Compound & Symmetry & Case & Method & Result \\
\hline
HfWO4 & P4/mmm & - & AM05 & cell volume per atom 10 Å³ per atom \\
Al2Ga2SiO8 & C2/m & +1.6% uniaxial strain along [100] & DFT-PBEsol & electron band mass 0.38 mₑ \\